Computed values

* Sc2Ge2Te5 (space group P-3m1), neutral O interstitial, 36-atom cell, from the pure elements: GGA-PBE (remark: doubtful: it includes the strain energy of another functional's geometry) formation energy E_f -0.41 eV
* CrTiC2 (space group R-3m), neutral interstitial N (N_{i}), 28-atom cell, from the pure elements: rSCAN (remark: doubtful: it includes the strain energy of another functional's geometry) formation energy E_f 4.02 eV
* gallium oxide (space group P-1), neutral O vacancy (VO) (site 2 of 3), 30-atom cell, Ga-rich: PET-OMat-S (machine-learned potential) formation energy E_f 1.50 eV
* Sn2GeSi (space group P-4m2), neutral antisite Sn on the Ge sublattice (SnGe), under +0.5% of biaxial strain in the (001) plane, 32-atom cell, from the pure elements: PBE+D3 (remark: doubtful: it includes the strain energy of another functional's geometry) formation energy E_f 0.30 eV
* ScGe2SbTe5 (space group P3m1), neutral antisite Sc on the Sb sublattice (ScSb), 36-atom cell, from the pure elements: rev-vdW-DF2 formation energy E_f -2.54 eV
* Mn2CsP2 (space group I4/mmm), neutral P vacancy (VP), 25-atom cell, from the pure elements: vdW-DF (remark: doubtful: it includes the strain energy of another functional's geometry) formation energy E_f 2.92 eV
* Rh3Th (space group Pm-3m), neutral Th self-interstitial (Th_{i}), 32-atom cell, Th-rich: PET-OMat-S (machine-learned potential) formation energy E_f 0.07 eV
* pyrite-type copper disulfide, neutral Cu vacancy (VCu), 24-atom cell, S-rich: DFT-LDA (remark: doubtful: it includes the strain energy of another functional's geometry) formation energy E_f 0.20 eV
* InCu7O4 (space group P2/m), neutral Cu vacancy (site 2 of 4), 24-atom cell, from the pure elements: GGA-PBEsol formation energy E_f -0.07 eV
* Ta2HfMgO8 (space group C2), neutral Ta vacancy (VTa) (site 1 of 2), 24-atom cell, from the pure elements: PW91 (remark: doubtful: it includes the strain energy of another functional's geometry) formation energy E_f 16.18 eV
* m-hafnium oxide, neutral Hf self-interstitial (Hf_{i}), 24-atom cell, Hf-rich: PET-MAD-S 1.6+D3(BJ) (machine-learned potential) formation energy E_f 6.22 eV
* AlAs (space group Cmc21), neutral Al vacancy, under -1% of biaxial strain in the (10-10) plane, 32-atom cell, Al-rich: PET-OMat-S (machine-learned potential) formation energy E_f 3.96 eV